Computed values

r²SCAN gives NbScSi [Fmmm, orthorhombic] (+1.5% [001]/[010] shear strain) a D(E) averaged from about 0.2 eV below to about 0.2 eV above E_F of 0.467 states/eV per atom, an E_strained − E_unstrained of 0.969 meV atom⁻¹ and a shear stress τ of 1.177 GPa.
PBE gives MnP-type FeAs [Pnma] a maximum spin magnetic moment on a single atom of 0.936 Bohr magnetons. Measurements on it find an ordered moment of 0.51 μB (MnP type, for Fe, double helix).
revPBE gives FeNiO2 [C2/m, monoclinic] (+1% biaxial strain parallel to (100)) (remark: doubtful) a D(E) averaged from about 0.4 eV below to about 0.4 eV above E_F of 0.805 states/eV per atom.
SevenNet-0 (machine-learned potential) predicts that Nb4N [Pm-3m] has a lowest zone-center optical phonon frequency (negative if imaginary) of 96.30 1/cm.